Computed values

amorphous Ta50N32O18 (spin-degenerate calculation) was studied in r2SCAN (remark: a learned potential made the glass), where its mean Bader charge of N equals -1.71 e, its mean Bader charge of O equals -1.29 e and its mean Bader charge of Ta equals 1.56 e.